r²SCAN molecular dynamics predicts that a primary Ge recoil in cubic SiGe in F-43m (T = 0 K, 144 atoms, CN = 4 (Si), initial velocity along [1 0.08 0.09], 55° off the PKA→bonded neighbor vector, impact parameter b = 1.4 Å to Si 4.4 Å ahead) (remark: not checked against measurements) has a threshold displacement energy (for any lasting damage) of 19.7 eV and a threshold displacement energy (for a Frenkel pair, not necessarily of the struck atom) of 19.7 eV.
r²SCAN molecular dynamics gives a recoiling C atom in C in Fd-3m (bonded to 4 C, 184-atom cell at 0 K, kicked about 3° off [-1-1-1], 69° from pointing at a bonded neighbour, on a line that passes 0.2 Å from the C atom 4.6 Å ahead) (remark: not checked against measurements) a threshold displacement energy (for any lasting damage) of 31.1 eV and a threshold displacement energy (for a Frenkel pair, not necessarily of the struck atom) of 31.1 eV.
r²SCAN molecular dynamics predicts that a primary Si recoil in cubic Si in Fd-3m (T = 0 K, 144 atoms, CN = 4 (Si), initial velocity along [0.84 -0.49 -1], 15° off the PKA→bonded neighbor vector, impact parameter b = 0.6 Å to Si 2.3 Å ahead) (remark: not checked against measurements; may be too low, as the damage wasn't relaxed) has a threshold displacement energy (for any lasting damage) of 13.7 eV and a threshold displacement energy (for a Frenkel pair, not necessarily of the struck atom) of 13.7 eV.
r²SCAN molecular dynamics predicts that a primary Al recoil in Al2O3 (corundum, PKA CN = 6 (O), N = 190 atoms, T = 0 K, impulse ~3° off a ligand→PKA vector and 14° off a PKA→ligand vector, polar angle 61° from c, impact parameter b = 0.5 Å for the O atom 1.9 Å ahead) (remark: this method missed its lab check in oxides) has a threshold displacement energy (for any lasting damage) of 28.4 eV and a threshold displacement energy (for a Frenkel pair, not necessarily of the struck atom) of 28.4 eV.
r²SCAN molecular dynamics predicts that a primary S recoil in WS2 (2H polytype, bonded to 3 W, 150-atom cell at 0 K, at r2SCAN+rVV10's lattice, kicked about 3° off the line of one of its bonds, away from that neighbour, 98° from pointing at a bonded neighbour, 133° from the c axis, on a line that passes 0.3 Å from the S atom 4.8 Å ahead) (remark: not checked against measurements) has a threshold displacement energy (for any lasting damage) of 9.52 eV and a threshold displacement energy (for a Frenkel pair, not necessarily of the struck atom) of 9.52 eV.